DFT results

| formula | case | functional | remark | log10 of the uptake rate on Mo(110) over that on dried SiO2 (250 °C) | log10 of the uptake rate on Mo(110) over that on dried SiO2 (400 °C) | log10 of the uptake rate on Mo(110) over that on dried SiO2 (550 °C) |
|---|---|---|---|---|---|---|
| bare Mo(110) versus dried amorphous SiO2, with strained, exposed Si and 1.4 free OH per nm² | initial uptake of MoCl5 after the inhibitor aniline (100 Pa; a layer with a one-molecule gap in each cell wherever it stays), at 10 Pa precursor | transition-state theory on optB88-vdW//r2SCAN+rVV10 (no better than guessing on published processes) | r2SCAN+rVV10 missed its lab check on sticking probabilities; first steps on ideal surfaces, not a film's selectivity; one patch of a glass that a learned potential made; the slab has a lower form; this approach missed its lab check on selectivity; uptake on Mo(110) may be too high; uptake on dried SiO2 is rough | 0.1 | 0.0 | 0.2 |